{"compound": "a-HfO2 with a surface OH coverage of 6.7 per nm²", "system": "reaction O-H* + HfCp(NMe2)3 → O-Hf(C5H5)(NMe2)2* + HNMe2 (HfCp(NMe2)3 = (cyclopentadienyl)tris(dimethylamido)hafnium) at a full inhibitor layer of 1,2,4-triazole (bound by triazole + OH* → C2H2N3* + H2O; 4.2 per nm²), 1.19 nm² cell, gas at 10 Pa", "method": "transition-state theory on rev-vdW-DF2//r²SCAN+rVV10", "remark": "not checked against measurements; a surface atom is drawn up, over an unknown barrier; from a constrained structure, not a true saddle; one patch of a glass that a learned potential made; with estimated vibrations", "log10 of the site-normalized net reaction rate in s⁻¹ at 150 °C, with competing channels neglected": -26.8, "log10 of the site-normalized net reaction rate in s⁻¹ at 250 °C, with competing channels neglected": -23.1, "log10 of the site-normalized net reaction rate in s⁻¹ at 350 °C, with competing channels neglected": -20.5}
{"compound": "W(110) + (2×1)-O(3-fold hollow) at θ = 1/2", "system": "reaction Ru(EtCp)2 → C14H17Ru* + H* (by C-H scission, on the surface's metal atoms; Ru(EtCp)2 = bis(ethylcyclopentadienyl)ruthenium) at a full inhibitor layer of aniline (bound by aniline → C6H6N* + ½ H2; 3.5 per nm²), less one molecule per cell,, 1.70 nm² cell, gas at 10 Pa", "method": "transition-state theory on rev-vdW-DF2//r²SCAN+rVV10", "remark": "not checked against measurements; assumes that the H is carried off; with estimated vibrations", "log10 of the site-normalized net reaction rate in s⁻¹ at 150 °C, with competing channels neglected": -4.2, "log10 of the site-normalized net reaction rate in s⁻¹ at 250 °C, with competing channels neglected": -3.6, "log10 of the site-normalized net reaction rate in s⁻¹ at 350 °C, with competing channels neglected": -3.2}
{"compound": "pristine (100) surface of TiN", "system": "tricarbonyl(trimethylenemethane)ruthenium adsorbed on a full inhibitor layer of butylsilane (bound by SiH3(nBu) → SiC4H11* + ½ H2; 5.6 per nm²), less one molecule per cell,, 1.78 nm² cell, gas at 10 Pa", "method": "transition-state theory on r²SCAN+rVV10", "remark": "not checked against measurements; with estimated vibrations", "log10 θ_eq of the intact molecule at 250 °C, neglecting reactions": -9.4}
{"compound": "α-cristobalite SiO2(101) with 4.9 OCH3 per nm²", "system": "reaction HfCl4 → HfCl3* + Cl* (opening one of the surface's Si-O bonds), 1.63 nm² cell, gas at 10 Pa", "method": "transition-state theory on ωB97M-V//r²SCAN+rVV10", "remark": "r2SCAN+rVV10 missed its lab check on sticking probabilities; a higher saddle may lie on the way; the product can fall back, so it assumes a further step that takes 1 s; with estimated vibrations", "log10 of the site-normalized net reaction rate in s⁻¹ at 150 °C, with competing channels neglected": -18.3, "log10 of the site-normalized net reaction rate in s⁻¹ at 250 °C, with competing channels neglected": -17.3, "log10 of the site-normalized net reaction rate in s⁻¹ at 350 °C, with competing channels neglected": -16.9, "log10 of the site-normalized net reaction rate in s⁻¹ at 450 °C, with competing channels neglected": -16.6}
{"compound": "bare ruthenium(0001)", "system": "reaction C5H9O2* + H2 → tBuCOOH + H* at a full inhibitor layer of pivalic acid (bound by tBuCOOH → C5H9O2* + ½ H2; 3.8 per nm²), 1.57 nm² cell, gas at 10 Pa", "method": "transition-state theory on optB88-vdW//r²SCAN+rVV10", "remark": "r2SCAN+rVV10 missed its lab check on layers' densities and losses; a bond of the adsorbed molecule is much longer than in the gas; the loss may only thin the layer", "log10 of the site-normalized net reaction rate in s⁻¹ at 150 °C, with competing channels neglected": -2.8, "log10 of the site-normalized net reaction rate in s⁻¹ at 250 °C, with competing channels neglected": -0.6, "log10 of the site-normalized net reaction rate in s⁻¹ at 350 °C, with competing channels neglected": 0.5, "log10 of the site-normalized net reaction rate in s⁻¹ at 450 °C, with competing channels neglected": 1.0}
{"compound": "bare copper(111)", "system": "bis(1-dimethylamino-2-propoxo)copper adsorbed, 1.48 nm² cell", "method": "optB88-vdW//r²SCAN+rVV10", "remark": "not checked against measurements; a lower, reacted state exists", "molecular adsorption energy (negative if bound) [eV]": -2.45}